* Co2ZrSi2 in I4/mmm, Co-site Cd, 10% Cd-doped: r²SCAN+rVV10+SOC density of states within about 0.4 eV of the Fermi level 0.557 states/eV per atom
* Nb5Au in Cmmm, (1 0 0)-oriented surface, slab thickness = 4.6 Å: DFT-PBEsol surface energy 2.26 J/m²